Simulation summary

TiSi2 (titanium disilicide) (space group Cmcm), Fe_i migration, lattice constants a < c < b by RPBE on r2SCAN geometries (remark: not checked against measurements; a structure wasn't relaxed in its final electronic state) => migration energy along [100] 3.71 eV, upper-bound migration barrier for diffusion in the (010) plane 3.77 eV, upper bound on the barrier to 3D long-range migration, E_m 3.79 eV, solution energy at the highest saddle point, relative to bulk Fe 3.71 eV
diffusion of the interstitial H in bulk CoSi2 by DFT-PBEsol (remark: the same calculation in r2SCAN missed its lab check) => E_mig 0.30 eV
diffusion of the pair of substitutional Mg and a vacancy on Al sites along the Σ3 (112)[1-10] symmetric tilt grain boundary in L12 Al3Sc by RPBE (remark: not checked against measurements) => migration barrier along [1-10] 1.19 eV, migration barrier along [11-1] 1.21 eV, lowest-direction migration energy relative to bulk 0.24 eV, migration barrier in the easiest direction minus the bulk's, plus the segregation energy -0.18 eV
Ti (space group P63/mmc), Ir migration by the vacancy mechanism, on Ti's site, paired with a vacancy of Ti by DFT-r2SCAN (remark: not checked against measurements; a lower path may be missing) => in-plane migration barrier, (001) plane 1.01 eV, maximum saddle-point energy of the dopant-moving jumps, with the lowest dopant–vacancy pair as zero 1.01 eV
Mo2N (dimolybdenum nitride) (space group I4_1/amd), interstitial vanadium diffusion by optB86b-vdW on r2SCAN geometries (remark: not checked against measurements; the host's order may not be its lowest; the perfect host can distort, which makes this less sure; too small to resolve in some methods) => migration energy along [010] 0.03 eV, E_m (3D) 0.36 eV
Pd2Si (space group P-62m), Ir migration by the interstitial mechanism by optB86b-vdW on r2SCAN geometries (remark: not checked against measurements; the whole cell distorts, so it may depend on the cell's size) => in-plane migration barrier, (001) plane 2.24 eV, E_m (3D) 2.93 eV, solution energy at the highest saddle point, relative to bulk Ir 2.95 eV, direct interstitial hopping barrier (no intermediate substitutional configuration) 2.78 eV
NbB2 (niobium diboride) (space group P6/mmm), vacancy-mediated Ti diffusion, replacing niobium, with a niobium-site vacancy as its partner by DFT-r2SCAN (remark: not checked against measurements; the ideal crystal is unstable in this method; activation energies built on it missed their lab check) => in-plane migration barrier, (001) plane 6.07 eV, upper bound on the barrier to 3D long-range migration, E_m 8.45 eV, maximum saddle-point energy of the dopant-moving jumps, with the lowest dopant–vacancy pair as zero 5.10 eV
NbAl3 (space group I4/mmm), Ga migration by the vacancy mechanism, on Al's site, paired with a vacancy of Al by PBEsol on r2SCAN geometries (remark: not checked against measurements; activation energies built on it missed their lab check) => in-plane migration barrier, (001) plane 0.95 eV, upper bound on the barrier to 3D long-range migration, E_m 1.18 eV, maximum saddle-point energy of the dopant-moving jumps, with the lowest dopant–vacancy pair as zero 0.82 eV
diffusion of the interstitial N along the coherent interface of C54 TiSi2(001) with O-terminated α-quartz SiO2(0001), 1:1 surface cell match, 0.1° rotation, SiO2 strained by -2.9% and -3.4%, a < b < c setting by DFT-PBEsol (remark: the same calculation in r2SCAN missed its lab check; an idealized interface) => migration barrier along [110] 1.98 eV, E_m in the plane, perpendicular to [110] 1.78 eV, lowest-direction migration energy relative to bulk 0.97 eV, migration barrier in the easiest direction minus the bulk's, plus the segregation energy -1.15 eV
Al3Ni2 (space group P-3m1), vacancy-mediated Au diffusion, replacing aluminum, with an aluminum-site vacancy as its partner by DFT-r2SCAN (remark: not checked against measurements; activation energies built on it missed their lab check) => in-plane migration barrier, (001) plane 1.06 eV, upper bound on the barrier to 3D long-range migration, E_m 1.81 eV, maximum saddle-point energy of the dopant-moving jumps, with the lowest dopant–vacancy pair as zero 1.06 eV
cubic boron arsenide, Sn_i migration, path: the lowest for long-range travel, charge 0 by DFT-PBEsol (remark: not checked against measurements) => E_mig 2.17 eV, migration volume (positive if pressure raises the barrier) -6.9 Å^3, strain derivative of the migration barrier for biaxial strain in the (001) plane (tensile positive), minimum over orientations 60 meV/%, biaxial strain sensitivity of the activation energy for migration, (001) plane, tension positive, signed maximum over orientations 149 meV/%, lowest (signed) strain coefficient of the migration energy among orientations, under uniaxial tension along [110] 22 meV/%, highest change in migration barrier per unit tensile strain over all orientations, uniaxial stress along [110] 101 meV/%
MoN (molybdenum mononitride) (space group Pnma), Ga_i migration, b < c < a by DFT-r2SCAN (remark: not checked against measurements; the perfect host can distort, which makes this less sure) => migration energy along [010] 2.04 eV, in-plane migration barrier, (100) plane 2.12 eV, E_m (3D) 2.77 eV, solution energy at the highest saddle point, relative to bulk Ga 9.81 eV, ΔE (true interstitial − most stable form, on a host atom's site) 0.83 eV, direct interstitial hopping barrier (no intermediate substitutional configuration) 1.95 eV